Calculated properties

GGA-PBEsol run on HfVSiN in No. 160 finished: average volume per atom = 12.9 Å³/atom